Simulation summary

| Formula | System | Method | Remark | Δd_7,8/d_bulk (cation layers counted from the positive-polarization face) [%] |
|---|---|---|---|---|
| unsupported (011) nanosheet comprising 8 cationic layers of orthorhombic Pca21-Hf0.5Zr0.5O2 | polar axis c, Hf and Zr in alternate planes, with 2 × (F⁻ added on the positive face and O replaced by F on the negative face) per 37 Å² cell | r2SCAN+rVV10 | not checked against measurements; it may have no barrier to the lower form; only metastable | -3.4 |